DFT results

Within r2SCAN, Fe4Al2C (space group I4_1/amd) is found to have a reflectivity for light of wavelength 450 nm of 45 %, a reflectivity for light of wavelength 550 nm of 47 %, a reflectivity for light of wavelength 633 nm of 48 % and a reflectivity for light of wavelength 650 nm of 48 %.
Within r2SCAN, MgRuRhGe (space group F-43m) is found to have a reflectivity for light of wavelength 450 nm of 48 %, a reflectivity for light of wavelength 550 nm of 47 %, a reflectivity for light of wavelength 633 nm of 44 % and a reflectivity for light of wavelength 650 nm of 43 %.
Within r2SCAN, Ca3Cu4Si2 (space group C2/m) is found to have a reflectivity for light of wavelength 450 nm of 52 %, a reflectivity for light of wavelength 550 nm of 58 %, a reflectivity for light of wavelength 633 nm of 56 % and a reflectivity for light of wavelength 650 nm of 54 %.
Within r2SCAN, BaAg2In9 (space group P6/mmm) is found to have a reflectivity for light of wavelength 450 nm of 78 %, a reflectivity for light of wavelength 550 nm of 80 %, a reflectivity for light of wavelength 633 nm of 80 % and a reflectivity for light of wavelength 650 nm of 81 %.